Computed values

Within HSE06 with spin–orbit coupling, Si0.6875Ge0.21875Sn0.09375/Si0.5Ge0.5 on Si0.6875Ge0.21875Sn0.09375(110) is found to have a barrier height for electrons going from Si0.6875Ge0.21875Sn0.09375 to Si0.5Ge0.5 of 0.117 eV, a barrier height for holes going from Si0.6875Ge0.21875Sn0.09375 to Si0.5Ge0.5 of -0.0187 eV, a theoretical energy gap of Si0.6875Ge0.21875Sn0.09375 of 0.878 eV and a theoretical energy gap of Si0.5Ge0.5 of 0.976 eV. the GaAs1−xSbx (x = 0.625)/Al0.6875Ga0.3125As0.4375Sb0.5625 interface on a (001) InAs substrate was studied in HSE06 with spin–orbit coupling, where its barrier height for electrons going from GaAs0.375Sb0.625 to Al0.6875Ga0.3125As0.4375Sb0.5625 equals 0.571 eV, its barrier height for holes going from GaAs0.375Sb0.625 to Al0.6875Ga0.3125As0.4375Sb0.5625 equals 0.354 eV, its theoretical energy gap of GaAs0.375Sb0.625 equals 0.310 eV and its theoretical energy gap of Al0.6875Ga0.3125As0.4375Sb0.5625 equals 1.24 eV. Within HSE06 with spin–orbit coupling, the In0.1875Al0.3125Ga0.5N/GaN interface on a (0001) GaN substrate is found to have a barrier height for electrons going from In0.1875Al0.3125Ga0.5N to GaN of 0.142 eV, a theoretical energy gap of In0.1875Al0.3125Ga0.5N of 3.08 eV and a theoretical energy gap of GaN of 3.22 eV. GaAs0.5625P0.4375/Al0.375Ga0.625As0.6875P0.3125 on GaP(110) was studied in HSE06 with spin–orbit coupling, where its barrier height for electrons going from GaAs0.5625P0.4375 to Al0.375Ga0.625As0.6875P0.3125 equals -0.211 eV, its barrier height for holes going from GaAs0.5625P0.4375 to Al0.375Ga0.625As0.6875P0.3125 equals 0.108 eV, its theoretical energy gap of GaAs0.5625P0.4375 equals 1.60 eV and its theoretical energy gap of Al0.375Ga0.625As0.6875P0.3125 equals 1.49 eV. Within HSE06 with spin–orbit coupling, the AlSb/AlAs1−xSbx (x = 0.75) interface on a (001) GaSb substrate is found to have a barrier height for electrons going from AlSb to AlAs0.25Sb0.75 of -0.183 eV, a barrier height for holes going from AlSb to AlAs0.25Sb0.75 of 0.107 eV, a theoretical energy gap of AlSb of 1.46 eV and a theoretical energy gap of AlAs0.25Sb0.75 of 1.38 eV. the AlxGa1−xAs (x = 0.75)/GaAs1−xSbx (x = 0.125) interface on a (001) GaAs substrate was studied in HSE06 with spin–orbit coupling, where its barrier height for electrons going from Al0.75Ga0.25As to GaAs0.875Sb0.125 equals -0.253 eV, its barrier height for holes going from Al0.75Ga0.25As to GaAs0.875Sb0.125 equals -0.651 eV, its theoretical energy gap of Al0.75Ga0.25As equals 1.96 eV and its theoretical energy gap of GaAs0.875Sb0.125 equals 1.06 eV. the AlxGa1−xAs (x = 0.5)/ZnxCd1−xS (x = 0.6875) interface on a (110) GaAs substrate was studied in HSE06 with spin–orbit coupling (remark: this method failed a lab check: barrier for electrons), where its barrier height for electrons going from Al0.5Ga0.5As to Zn0.6875Cd0.3125S equals -0.630 eV. Within HSE06 with spin–orbit coupling, the GaAs/GaP interface on a (001) AlAs0.8125P0.1875 substrate is found to have a barrier height for electrons going from GaAs to GaP of 0.0124 eV, a barrier height for holes going from GaAs to GaP of 0.332 eV, a theoretical energy gap of GaAs of 1.32 eV and a theoretical energy gap of GaP of 1.67 eV. Within HSE06 with spin–orbit coupling, the Al0.0625Ga0.9375As0.5P0.5/GaAs1−xPx (x = 0.875) interface on a (001) GaAs substrate is found to have a barrier height for electrons going from Al0.0625Ga0.9375As0.5P0.5 to GaAs0.125P0.875 of -0.187 eV, a barrier height for holes going from Al0.0625Ga0.9375As0.5P0.5 to GaAs0.125P0.875 of 0.0515 eV, a theoretical energy gap of Al0.0625Ga0.9375As0.5P0.5 of 1.75 eV and a theoretical energy gap of GaAs0.125P0.875 of 1.61 eV. Al0.5625Ga0.4375P/AlAs0.0625P0.9375 on Al0.5625Ga0.4375P(001) was studied in HSE06 with spin–orbit coupling, where its barrier height for electrons going from Al0.5625Ga0.4375P to AlAs0.0625P0.9375 equals -0.269 eV, its barrier height for holes going from Al0.5625Ga0.4375P to AlAs0.0625P0.9375 equals 0.197 eV, its theoretical energy gap of Al0.5625Ga0.4375P equals 2.24 eV and its theoretical energy gap of AlAs0.0625P0.9375 equals 2.16 eV. Within HSE06 with spin–orbit coupling, GaAs0.5P0.5/GaP on GaAs0.125P0.875(001) is found to have a barrier height for electrons going from GaAs0.5P0.5 to GaP of -0.0655 eV, a barrier height for holes going from GaAs0.5P0.5 to GaP of 0.347 eV, a theoretical energy gap of GaAs0.5P0.5 of 1.87 eV and a theoretical energy gap of GaP of 2.15 eV. the InxAl1−xAs (x = 0.0625)/InxAl1−xP (x = 0.5625) interface on a (001) GaAs substrate was studied in HSE06 with spin–orbit coupling, where its barrier height for electrons going from In0.0625Al0.9375As to In0.5625Al0.4375P equals 0.0579 eV, its barrier height for holes going from In0.0625Al0.9375As to In0.5625Al0.4375P equals 0.222 eV, its theoretical energy gap of In0.0625Al0.9375As equals 1.92 eV and its theoretical energy gap of In0.5625Al0.4375P equals 2.20 eV.